Calculations on a V_As-V_Ga pair in zinc blende GaAs (minimum-energy configuration at every charge state) with DD-r²SCAN yield a P_min (q = 0), lowest principal value of the elastic dipole tensor Pij (P > 0 for expansion) of -2.7 eV, a P2 (q = 0), elastic dipole tensor eigenvalue with P1 ≤ P2 ≤ P3 (positive for expansion) of 1.8 eV and a highest principal component of the elastic dipole tensor, P_max (charge state 0, positive for expansion of the host) of 1.8 eV. With r2SCAN meta-GGA, we obtain for a V_P-H_i pair in zinc blende GaP (minimum-energy configuration at every charge state) (remark: not checked against measurements) a P_min (q = 0), lowest principal value of the elastic dipole tensor Pij (P > 0 for expansion) of -12.7 eV, a P2 (q = 0), elastic dipole tensor eigenvalue with P1 ≤ P2 ≤ P3 (positive for expansion) of -9.5 eV and a highest principal component of the elastic dipole tensor, P_max (charge state 0, positive for expansion of the host) of 2.3 eV.